First-principles data

- HfSi5N8 in I-4: GW (G0W0@r2SCAN) calculated band gap 4.8 eV
- C6H4BrNO in P21/c: LDA calculated band gap 2.4 eV
- PbSe in P42/mnm, on the lattice of HgSe: PBEsol+D3(BJ) calculated band gap 0.0 eV [experimental value: unstrained PbSe (phase not stated): band gap 0.26 eV (300 K, thermal band gap)]
- Cs2NaSbClF5 in I4mm: DD-r2SCANH calculated band gap 6.9 eV
- Ag2ZnSnS4 in Ama2: r2SCAN50 calculated band gap 3.6 eV
- Sc4AsTeSeS in P2/m: BEEF-vdW calculated band gap 0.0 eV
- Mg4NiPtS8 in C2/m: HSE06 calculated band gap 0.0 eV
- Al2B4As3PSb2 in Cm, uniaxially strained by +1.5% along [010]: TPSS calculated band gap 0.5 eV
- HfSiC2 in R3m, uniaxially strained by +0.75% along [0001]: WC calculated band gap 0.7 eV
- KCd2BO3F2 in R32: PBEsol calculated band gap 2.2 eV
- W3Se4 in P63/m, using the Nb3Se4 cell parameters: r2SCAN+SOC calculated band gap 0.0 eV
- CaLa2PbO6 in R-3: HSE06 calculated band gap 4.2 eV
- HfSe in P63/mmc, using the TiSe cell parameters: LDA+SOC calculated band gap 0.0 eV
- Sr2Rh4NiSb3 in P-4m2: PBEsol calculated band gap 0.0 eV
- WNi7 in I4/mmm: LDA+SOC calculated band gap 0.0 eV
- C4H12F4O2S2Sn2 in P-1, at 6 GPa: rVV10 calculated band gap 3.6 eV
- Zr4Ti2TaBi in Amm2: HSE12s calculated band gap 0.0 eV
- Ta2IrAl3 in P63/mmc: HSE06 calculated band gap 0.0 eV
- Li2RaTiSe4 in I-42m: HSE06 calculated band gap 2.7 eV
- Ti5W4Al in P4/mmm: HSE06 calculated band gap 0.0 eV
- K2Cu2TiSe4 in C222: B3PW91 calculated band gap 2.7 eV
- Y2C3N6 in C2/m: HSE06 calculated band gap 3.6 eV
- InNbO4 in P2/c: vdW-DF2 calculated band gap 3.2 eV
- LaNi4Al in Cmmm: PBEsol calculated band gap 0.0 eV